Calculated properties

alpha-quartz silica, F–F defect pair (F_O–F_O), charge +1, spin 1/2, about C1 symmetry, nucleus: O with 2 Si at 1.60 to 1.63 Å, 1.6 Å from the atom with the most spin; PBEsol on HSE06 geometries (remark: this charge is never the stable one); isotropic ¹⁷O hyperfine coupling a -48.5 MHz; axial ¹⁷O hyperfine coupling b (A∥ = a + 2b) -4.95 MHz; quadrupole coupling eQVzz/h of ¹⁷O -5.56 MHz; net spin on the atom (in its Voronoi cell) 0.033 electrons
monoclinic hafnium oxide in P2_1/c, Fe interstitial (Fe_i), charge 0, spin 1, about C1 symmetry, nucleus: O with 1 Fe at 2.02 Å and 3 Hf at 2.11 to 2.17 Å, 2.02 Å from the atom with the most spin; DD-PBE0 on HSE06 geometries; isotropic ¹⁷O hyperfine coupling a -10.8 MHz; axial ¹⁷O hyperfine coupling b (A∥ = a + 2b) -3.25 MHz; quadrupole coupling eQVzz/h of ¹⁷O -1.66 MHz; net spin on the atom (in its Voronoi cell) 0.024 electrons
α-alumina in R-3c, Mg at the Al position (Mg_Al), charge +1, spin 1, about C1 symmetry, nucleus: O with 3 Al at 1.87 to 2.05 Å and 1 Mg at 2.36 Å, with the most spin; PBEsol on HSE06 geometries; isotropic ¹⁷O hyperfine coupling a -12.1 MHz; axial ¹⁷O hyperfine coupling b (A∥ = a + 2b) -36.8 MHz; quadrupole coupling eQVzz/h of ¹⁷O -6.97 MHz; net spin on the atom (in its Voronoi cell) 0.482 electrons